| crystal | case | theory | remark | energy of substitution with Cu and Ta chemical potentials taken from the bulk elements [eV] |
|---|---|---|---|---|
| Cu-for-Ta substitution in amorphous Ta4N | mean over sites | RPBE on r²SCAN geometries | not checked against measurements; a learned potential made the glass | 0.93 |